DFT results

Within DFT-HSE06, a neutral vacancy on the selenium sublattice (site 2 of 2) in scandium monoselenide [#194] (32-atom supercell, Sc-rich conditions) (remark: doubtful: it includes the strain energy of another functional's geometry) is found to have a formation energy of 0.92 eV.